Compound & Space group & Theory & PtSn$_2$–PdSn$_2$ mixing energy (Fm-3m endmembers as reference) [meV atom⁻¹] \\
\hline
PdPt3Sn8 & Pm-3m & r2SCAN & 3.069 \\